Relaxed structures from a DFT study of the aqueous equilibrium [TaO(OH)4(H2O)]⁻ + C6H5NO2 ⇌ [TaO(C6H4NO2)(OH)3]⁻ + 2 H2O; ligand, in any protonation state: picolinate

They can include metastable forms and fragments. Learned potentials proposed many of the starting structures.

A dissolved species (6 C, 7 H, 1 N, 6 O and 1 Ta atoms, charge -1, singlet), relaxed in B3LYP-D4 in a continuum of water:
21
pbc="F F F"
Ta -0.447 0.86 2.1
N -0.126 -0.145 -0.116
C -0.796 -1.183 -0.627
C -0.529 -1.676 -1.907
C 0.465 -1.064 -2.67
C 1.163 0.021 -2.132
C 0.834 0.449 -0.848
C 1.527 1.61 -0.175
O 2.426 2.229 -0.75
O 1.103 1.883 1.014
H -1.565 -1.631 0.006
H -1.097 -2.526 -2.29
H 0.697 -1.426 -3.674
H 1.948 0.53 -2.69
O -0.304 1.878 3.563
O -1.755 1.94 1.063
O 0.93 -0.508 2.549
O -1.899 -0.445 2.484
H -1.661 -1.245 2.975
H -2.048 1.686 0.177
H 1.135 -1.238 1.949

A dissolved species (6 C, 9 H, 1 N, 7 O and 1 Ta atoms, charge -1, singlet), relaxed in B3LYP-D4 in a continuum of water:
24
pbc="F F F"
Ta -0.518 -1.616 -0.693
N 0.463 0.43 0.213
C 1.767 0.632 0.439
C 2.259 1.833 0.955
C 1.366 2.862 1.249
C 0.006 2.652 1.015
C -0.4 1.425 0.497
C -1.841 1.114 0.207
O -2.036 -0.055 -0.288
O -2.735 1.938 0.436
H 2.428 -0.199 0.198
H 3.332 1.947 1.119
H 1.72 3.813 1.654
H -0.74 3.419 1.225
O -0.338 -0.577 -2.371
O -0.73 -1.99 1.258
O -2.344 -2.457 -0.959
O -0.192 -3.37 -1.65
O 1.449 -1.968 -0.498
H -0.529 0.368 -2.443
H -0.009 -1.754 1.857
H -3.035 -1.838 -0.68
H -1.033 -3.76 -1.929
H 1.692 -2.85 -0.813

A dissolved species (6 C, 7 H, 1 N, 6 O and 1 Ta atoms, charge -1, singlet), relaxed in B3LYP-D4 in a continuum of water:
21
pbc="F F F"
Ta 1.801 -0.296 -1.024
N 0.06 0.246 0.465
C 0.234 0.95 1.592
C -0.827 1.251 2.447
C -2.107 0.806 2.117
C -2.284 0.072 0.941
C -1.174 -0.188 0.141
C -1.268 -0.976 -1.148
O -0.153 -1.122 -1.763
O -2.359 -1.422 -1.53
H 1.252 1.278 1.808
H -0.641 1.827 3.355
H -2.958 1.026 2.765
H -3.264 -0.299 0.64
O 2.882 -1.012 -2.521
O 1.163 1.285 -2.06
O 2.939 0.588 0.03
O 1.83 -2.049 -0.081
H 3.252 -0.402 -3.175
H 0.434 1.171 -2.686
H 1.187 -2.733 -0.316

A dissolved species (6 C, 7 H, 1 N, 6 O and 1 Ta atoms, charge -1, singlet), relaxed in B3LYP-D4 in a continuum of water:
21
pbc="F F F"
Ta 1.348 -0.356 -1.539
N 0.064 0.369 0.295
C 0.452 1.326 1.147
C -0.338 1.714 2.231
C -1.567 1.085 2.429
C -1.967 0.088 1.536
C -1.122 -0.243 0.481
C -1.469 -1.312 -0.534
O -0.579 -1.496 -1.438
O -2.54 -1.928 -0.451
H 1.42 1.789 0.952
H 0.016 2.498 2.903
H -2.208 1.366 3.268
H -2.918 -0.432 1.649
O 2.615 0.814 -1.089
O 0.211 0.887 -2.61
O 1.864 -1.858 -0.314
O 2.009 -1.277 -3.162
H -0.672 0.606 -2.892
H 2.662 -1.711 0.214
H 2.719 -1.929 -3.077

A dissolved species (6 C, 7 H, 1 N, 6 O and 1 Ta atoms, charge -1, singlet), relaxed in B3LYP-D4 in a continuum of water:
21
pbc="F F F"
Ta 1.394 0.539 -1.675
N -0.256 0.104 0.083
C -1.517 0.547 0.122
C -2.375 0.239 1.181
C -1.899 -0.555 2.224
C -0.581 -1.017 2.178
C 0.208 -0.661 1.086
C 1.647 -1.101 0.945
O 2.247 -0.668 -0.113
O 2.176 -1.819 1.798
H -1.845 1.165 -0.716
H -3.397 0.621 1.178
H -2.545 -0.813 3.066
H -0.165 -1.64 2.97
O 2.878 0.58 -2.664
O 0.54 -1.151 -2.336
O 0.046 1.61 -2.671
O 1.735 2.124 -0.514
H 1.055 -1.651 -2.985
H 1.128 2.394 0.189
H -0.474 1.153 -3.347

A dissolved species (6 C, 7 H, 1 N, 6 O and 1 Ta atoms, charge -1, singlet), relaxed in B3LYP-D4 in a continuum of water:
21
pbc="F F F"
Ta 1.326 -0.523 -1.506
N 0.019 0.283 0.281
C 0.402 1.251 1.123
C -0.408 1.674 2.178
C -1.652 1.07 2.357
C -2.047 0.061 1.475
C -1.182 -0.306 0.448
C -1.521 -1.393 -0.551
O -0.61 -1.618 -1.426
O -2.605 -1.986 -0.482
H 1.382 1.694 0.944
H -0.058 2.465 2.843
H -2.309 1.378 3.174
H -3.009 -0.441 1.574
O 2.613 0.636 -1.115
O 0.16 0.733 -2.573
O 1.795 -1.927 -0.136
O 1.951 -1.569 -3.049
H 0.471 1.646 -2.64
H 2.458 -1.687 0.526
H 2.824 -1.44 -3.446

A dissolved species with 12 outer waters (6 C, 31 H, 1 N, 18 O and 1 Ta atoms, charge -1, singlet), relaxed in B3LYP-D4 in a continuum of water:
57
pbc="F F F"
Ta -0.072 -0.692 0.703
N 1.757 0.78 1.331
C 2.68 1.308 0.522
C 3.707 2.123 1.006
C 3.763 2.394 2.374
C 2.788 1.849 3.215
C 1.801 1.046 2.648
C 0.699 0.414 3.46
O 0.624 0.577 4.677
O -0.14 -0.298 2.772
H 2.598 1.065 -0.539
H 4.445 2.532 0.315
H 4.553 3.026 2.783
H 2.786 2.038 4.288
O 1.318 -2.057 0.999
O -0.961 1.122 0.496
O -1.522 -1.77 0.653
O 0.506 -0.481 -1.178
H -0.561 1.705 -0.181
H 2.284 -1.875 0.94
H 0.397 0.404 -1.594
O -3.475 1.284 -0.609
H -3.702 0.334 -0.75
H -2.605 1.235 -0.141
O -1.257 -3.862 -1.188
H -1.367 -3.171 -0.493
H -0.28 -3.978 -1.243
O 0.781 4.563 1.47
H 1.524 3.979 1.261
H 0.099 3.965 1.86
O -2.561 -2.474 -3.123
H -3.106 -3.087 -3.639
H -2.026 -3.05 -2.517
O 4.007 -1.763 0.39
H 3.712 -1.659 -0.546
H 4.427 -0.921 0.618
O -1.155 2.883 2.521
H -2.03 3.293 2.449
H -1.137 2.19 1.807
O 0.02 2.138 -1.921
H -0.844 2.27 -2.39
H 0.629 2.81 -2.259
O -2.499 2.31 -2.93
H -2.645 1.665 -3.638
H -2.926 1.912 -2.124
O 1.517 -4.009 -0.977
H 1.416 -3.429 -0.186
H 1.981 -3.416 -1.601
O -3.779 -1.455 -0.83
H -3.459 -1.765 -1.709
H -2.991 -1.583 -0.239
O 2.75 -1.675 -2.055
H 3.049 -1.274 -2.884
H 1.924 -1.183 -1.792
O -5.774 -3.134 0.043
H -6.599 -2.635 -0.05
H -5.071 -2.516 -0.276

A dissolved species with 12 outer waters (6 C, 31 H, 1 N, 18 O and 1 Ta atoms, charge -1, singlet), relaxed in B3LYP-D4 in a continuum of water:
57
pbc="F F F"
Ta 0.255 -0.045 -0.658
N 2.137 1.312 0.054
C 2.964 2.003 -0.737
C 4.019 2.76 -0.22
C 4.21 2.794 1.162
C 3.342 2.071 1.984
C 2.318 1.342 1.386
C 1.334 0.521 2.178
O 1.4 0.469 3.413
O 0.449 -0.097 1.477
H 2.775 1.948 -1.81
H 4.673 3.309 -0.898
H 5.025 3.376 1.596
H 3.451 2.066 3.069
O 1.654 -1.481 -0.473
O -0.664 1.674 -0.363
O -1.242 -1.075 -0.799
O 0.757 0.297 -2.5
H -0.55 2.294 0.396
H 1.902 -1.884 -1.331
H 0.058 0.458 -3.19
O -2.382 1.38 2.914
H -3.142 1.753 3.385
H -1.92 0.792 3.573
O 2.056 -2.117 -3.256
H 1.639 -1.233 -3.185
H 1.297 -2.734 -3.383
O -3.053 -0.54 -2.693
H -3.604 -1.308 -2.905
H -2.419 -0.833 -1.984
O -1.241 -3.737 -1.043
H -2.167 -4.02 -1.013
H -1.268 -2.75 -0.91
O -3.069 -0.81 1.24
H -2.857 0.018 1.723
H -2.426 -0.85 0.491
O -1.861 -2.514 3.003
H -2.527 -3.087 3.409
H -2.358 -1.961 2.345
O -0.554 3.172 1.92
H -0.961 4.048 1.854
H -1.239 2.599 2.345
O -1.023 -0.333 4.509
H -1.284 -1.168 4.053
H -0.123 -0.129 4.165
O -1.207 0.62 -4.336
H -1.95 0.201 -3.835
H -1.461 1.55 -4.431
O -0.088 -3.864 -3.518
H -0.732 -3.516 -4.152
H -0.554 -3.846 -2.643
O 3.837 -1.629 1.122
H 3.037 -1.534 0.543
H 4.265 -0.761 1.094
O -3.236 1.985 -1.333
H -2.321 1.891 -0.977
H -3.372 1.155 -1.83
